C15 CaNi₂; GGA-PBEsol; direction-averaged CLTE (PBEsol, full QHA, T = 300 K) 14.6 10⁻⁶/K; fraction of the positive contribution to thermal expansion canceled by modes with negative Grüneisen parameters at 300 K (PBEsol) 0.00 %
Mo3Ir (Pm-3n); GGA-PBEsol; direction-averaged CLTE (PBEsol, full QHA, T = 300 K) 8.5 10⁻⁶/K; fraction of the positive contribution to thermal expansion canceled by modes with negative Grüneisen parameters at 300 K (PBEsol) 0.00 %
coesite (SiO₂); GGA-PBEsol; direction-averaged CLTE (PBEsol, full QHA, T = 300 K) 0.8 10⁻⁶/K; fraction of the positive contribution to thermal expansion canceled by modes with negative Grüneisen parameters at 300 K (PBEsol) 66 % [experiment: SiO2 (amorphous, fused quartz fiber): linear thermal expansion coefficient 0.5 10⁻⁶/K]
double perovskite Nd₂NiMnO₆; GGA-PBEsol; direction-averaged CLTE (PBEsol, full QHA, T = 300 K) 7.0 10⁻⁶/K; fraction of the positive contribution to thermal expansion canceled by modes with negative Grüneisen parameters at 300 K (PBEsol) 1 %